rutile GeO2 in P42/mnm, Ni on Ge's site, charge -2, spin 1, about D2h symmetry, nucleus: Ge with 6 O at 1.80 to 1.93 Å, 3.43 Å from the atom with the most spin, mean of 4 alike by PBEsol on HSE06 geometries (remark: the isotropic part lacks core polarization) => isotropic component of the germanium-73 hyperfine tensor -7.05 MHz, b(⁷³Ge) (hyperfine tensor with A∥ = a + 2b) -0.12 MHz